Simulation summary

HSE predicts that Ca₃N₂ (No. 61) has a calculated least direct gap of 2.01 eV. Measurements on Ca3N2 (α, anti-bixbyite, Ia-3) find a band gap of 1.55 eV. r²SCAN predicts that KI (No. 194) has a net magnetic moment of 0.00 μB per atom.